Calculated properties

According to HSE06 on r2SCAN geometries, an O atom (bonded to 1 Ga and 3 Zn; 3.39 Å from the defect) at an O vacancy (charge +2; the missing O was bonded to 2 Ga and 2 Zn; nearest metals Ga at 2.1 Å, Ga at 2.3 Å, Zn at 2.4 Å, Zn at 2.7 Å and Ga at 3.6 Å) in a-GaZnO (Ga:Zn = 2:1) (remark: such values missed their lab check; a learned potential made the glass; the sign means little, as η is near 1) has a quadrupole coupling C_Q of ¹⁷O of 2.38 MHz. According to harmonic transition-state theory on rev-vdW-DF2, CH₃OH* → CH₃* + OH* on molybdenum(321) with a preadsorbed acac layer of 1.8 acac per nm² (1.67 nm² cell, acac: acetylacetonate) (remark: this method missed its lab check on clean surfaces' barriers; the layer has a lower arrangement that the search missed; the program warned about an electronic state; any barrier to entering the layer is left out) has a log10 of the reaction probability per collision from the gas (300 °C, if the layer doesn't block it) of -0.6. According to r2SCAN on r2SCAN+rVV10 cells, organosilicate glass (SiCOH) with one methyl group to three Si (remark: the glass is a bond-switching model) has a calculated gap with tail states of 6.36 eV. At the optB88-vdW on rev-vdW-DF2 geometries level, an ordered monolayer of the alcohol C4H10O (R-OH → RO* + H*, R = butyl, H* on a surface anion) on bare wurtzite ZnO(10-10) (2.98 molecules per nm², 1 per cell) (remark: not checked against measurements) shows a reaction energy per molecule (from the uncoated surface and the gas, negative if favourable) of -1.84 eV. According to r2SCAN+rVV10, polar orthorhombic (Pca21) HfO₂ with Y on 12.5% of the cation sites and compensating vacancies on 3.12% of the O sites ((111)-oriented film at 0% epitaxial strain, biaxial, one Hf₂₈Y₄O₆₂ special quasirandom structure, uniform switching through the t-phase) (remark: this method missed its lab check; the tetragonal structure is distorted; real films switch at far lower fields) has an intrinsic coercive field from the path's steepest slope (forward) of 15.1 MV/cm and an intrinsic coercive field from the path's steepest slope (backward) of 8.5 MV/cm. At the harmonic transition-state theory on optB88-vdW//rev-vdW-DF2 level, the reaction Ni(iPr-dad)* → Ni* + iPr-dad* on Ni/Si-terminated NiSi(010) (axes b < a < c) (iPr-dad: 1,4-diisopropyl-1,4-diazabutadiene) (remark: the same calculation in rev-vdW-DF2 missed its lab check on barriers; the surface itself rearranges) shows a log10 of the forward rate constant in s⁻¹ (200 °C) of 8.8, a log10 of the forward rate constant in s⁻¹ (300 °C) of 9.4 and a log10 of the forward rate constant in s⁻¹ (400 °C) of 9.9. According to r2SCAN, cobalt aluminide (space group Pm3̄m) (stretched along [110], otherwise unconstrained) (remark: run without spin, though a magnetic state lies lower at the highest stress) has a true tensile stress (at 1% tensile strain) of 3.50 GPa, a true tensile stress (at 2.5% tensile strain) of 8.50 GPa, a true tensile stress (at 5% tensile strain) of 16.0 GPa, a true tensile stress (at 7.5% tensile strain) of 22.4 GPa and a true tensile stress (at 10% tensile strain) of 27.7 GPa. At the r2SCAN level, a Ga atom (bonded to 4 O; to 5 O without the defect; 2.40 Å from the defect) at an O vacancy (charge 0; the missing O was bonded to 4 Ga; nearest metals Ga at 1.9 Å, Ga at 1.9 Å, Ga at 2.4 Å, Ga at 2.8 Å and Ga at 3.1 Å) in amorphous In-Ga oxide (In:Ga = 1:5) (remark: such values missed their lab check; a learned potential made the glass; includes a lasting rearrangement of the glass) shows a quadrupole coupling C_Q of ⁷¹Ga of -14.9 MHz and a field-gradient asymmetry η of 0.82. According to r2SCAN+rVV10, the etch step Br(g) → Br (on the site's own Ge), with none of the surface's bonds parted (the first reaction of Br• near the Ge-Ge dimer bond of (*Ge)2(*GeCl)GeCl) on Ge(100)-(2×1), with one Cl on each dimer atom (1.28 nm² cell) (remark: its electronic state is in doubt; the etchant has already bound at the start; the saddle may be that of another motion) has a Ge-Br distance at the transition state (a bond that the reaction forms) of 2.73 Å and a lower bound on the transition state's imaginary frequency of 80 cm-1. According to collision-limit rate theory on PW6B95-D3(BJ)//ωB97X-D3(BJ), the gas-phase ligand transfer Sc(N(CH₃)₂)3 + Al(CH₃)₃ -> Sc(N(CH₃)₂)2(CH₃) + Al(N(CH₃)₂)(CH₃)₂ (remark: not checked against measurements; no saddle was found, and the real rate may be far lower; the pair may be trapped as a complex) has a log10 of an upper bound on the rate constant in cm³ molecule⁻¹ s⁻¹ (100 °C, high-pressure limit) of -11.4, a log10 of an upper bound on the rate constant in cm³ molecule⁻¹ s⁻¹ (200 °C, high-pressure limit) of -10.8, a log10 of an upper bound on the rate constant in cm³ molecule⁻¹ s⁻¹ (300 °C, high-pressure limit) of -10.5 and a log10 of an upper bound on the rate constant in cm³ molecule⁻¹ s⁻¹ (400 °C, high-pressure limit) of -10.2. At the optB88-vdW//rev-vdW-DF2 level, TiCl₄ on Si/Ti-terminated Ti₅Si₃(0001) (remark: the same calculation in rev-vdW-DF2 missed its lab check; the program warned about an electronic state) shows an adsorption energy (negative if bound) of -2.77 eV and a formation energy (against Ti(s), HCl(g) and H2(g)) of -7.84 eV. According to optB86b-vdW on r2SCAN geometries, a substitutional Cd dopant (Cd_Cu) in copper (space group Fm3̄m) (remark: not checked against measurements) has a solution energy (against bulk Cd) of 0.50 eV. At the CCSD(T)//ωB97X-D3(BJ) level, the gas-phase abstraction MoCl4 + SiCl3 → MoCl3 + SiCl4 (remark: the same calculation in ωB97M-V missed its lab check on activation energies; its basis overbinds saddles with such heavy atoms, so the barrier is probably too low) shows an activation enthalpy at 298 K (from separated reactants, quartet path) of -14.8 kJ/mol. At the r2SCAN level, an O atom (bonded to 2 In and 2 Zn; 3.10 Å from the defect) at an O vacancy holding one H (charge -1; as H on metal; the missing O was bonded to 3 In; nearest metals In at 1.8 Å, In at 2.0 Å, In at 3.0 Å, In at 3.5 Å and Zn at 3.5 Å) in a-InZnO (In:Zn = 2:1) (remark: such values missed their lab check; a learned potential made the glass; it may ionize in a larger cell; metals trap two of the electrons, and in HSE06 such forms are almost never as stable as charge +1; includes a lasting rearrangement of the glass) shows a quadrupole coupling C_Q of ¹⁷O of -2.33 MHz and a field-gradient asymmetry η of 0.26. According to PBEsol, polar orthorhombic (Pca21) HfO₂ with Al on 12.5% of the cation sites and compensating vacancies on 3.12% of the O sites (in-plane lattice fixed to the polar phase's (111) plane at -2% biaxial strain, most stable orientation of this phase, one Hf₂₈Al₄O₆₂ special quasirandom structure) (remark: not checked against measurements) has a shortest edge of the pseudocubic cell of 4.939 Å, a middle edge of the pseudocubic cell of 4.985 Å and a longest edge of the pseudocubic cell of 5.190 Å. According to r2SCAN+rVV10, the reaction Si-O + NH3 → Si-NH2 + H-O of one molecule with one Si-O bond in non-crystalline Zn₂SiO₄ (one site chosen for a low-lying TS, bond length 1.6 Å, attacked Si neighbors: 4 O, leaving O neighbors: 1 Si + 1 Zn, Si–O–Zn angle: 109°) (remark: this method missed its lab check on reaction energies; a learned potential made the glass; other bonds change too; the search is unsure in glasses with a metal; includes a lasting rearrangement of the glass) has a reaction energy (from the free gas and the empty glass, negative if favourable) of -0.37 eV. According to rev-vdW-DF2, the reaction WOF4* → WF4* + O* on Si-terminated tetragonal WSi2(112) precovered with 14.5 Si per nm² (1.24 nm² cell) (remark: this method missed its lab check on clean surfaces' barriers; the search may have missed a lower arrangement of the layer; only an estimate, as no saddle converged) has an energy of the transition state relative to the gas-phase reactant of -0.23 eV. According to r2SCAN, a freestanding (101) thin film (t = 2.96 nm) of diplatinum silicide (space group I4/mmm) (slab of 27 atomic planes cleaved to leave Pt 0.82 Å above the underlying Si plane on each face, conduction along [010] at 300 K) (remark: not checked against measurements) has a ballistic conductance per width (Fermi level shifted by -0.2 eV) of 16.1 G₀/nm, a ballistic conductance per width (Fermi level shifted by -0.1 eV) of 15.4 G₀/nm, a ballistic conductance per width (Fermi level shifted by +0.1 eV) of 15.5 G₀/nm and a ballistic conductance per width (Fermi level shifted by +0.2 eV) of 15.6 G₀/nm. According to TASK, a Ga vacancy near the interface of HfO2 on GaN(0001) (6.1 Å into the GaN from interface 1, the Ga face, (0001), of GaN against HfO2, at a site bonded to 4 N) (remark: one site in one model; the defect moves or rebonds away from this site; the same calculation in HSE06 missed its lab check) has an effective correlation energy U (charge +3) of 0.87 eV. At the r2SCAN+rVV10//rev-vdW-DF2 level, Rh(cod)Cp adsorbed on Rh(211) precovered with 7.9 NH per nm² (1.78 nm² cell, cod: 1,5-cyclooctadiene) (remark: the same calculation in rev-vdW-DF2 missed its lab check on clean surfaces; the slab's lower magnetic state isn't used; it binds differently on the clean surface) shows a change in adsorption energy from the clean surface (positive if weaker) of 2.48 eV. At the rev-vdW-DF2 level, CH₂CH₂OH on C₂H₅/Ru(0001) at a precoverage of 4.9 C₂H₅/nm² (surface cell area 1.02 nm²) (remark: this method missed its lab check on clean surfaces; the layer has a lower arrangement that the search missed; the search may have missed a lower arrangement of the layer) shows a formation energy (against CH4(g), H2O(g) and H2(g)) of 1.71 eV and a change in adsorption energy from the clean surface (positive if weaker) of 0.52 eV. At the r2SCAN+rVV10 level, the reaction SiH4(g) + Cl* → SiH3* + HCl(g) (exchange with a surface group; the two bonds swap partners) at a surface Sn atom next to Ge on Ge(001)-2x1:Cl (2.56 nm² surface cell) (remark: not checked against measurements) shows an adsorption energy before reaction (negative if bound) of -0.18 eV, a reaction energy (from the separated reactants to the separated products) of 0.23 eV, a reaction energy (from the separated reactants to the adsorbed products, before desorption) of 0.10 eV and a desorption energy of the gaseous product of 0.13 eV. At the rev-vdW-DF2 level, the reaction Co(CH3N(CH3)CH2CHN(CH3)CH3)Cl2* → CoCl2* + CH3N(CH3)CH2CHN(CH3)CH3* on Co(0001) (remark: this method missed its lab check) shows an activation barrier from the adsorbed reactant of 0.10 eV. At the r2SCAN+rVV10//rev-vdW-DF2 level, Ir(100) with adsorbed CHCHCHCC (remark: the same calculation in rev-vdW-DF2 missed its lab check) shows a formation energy (against CH4(g) and H2(g)) of 4.42 eV.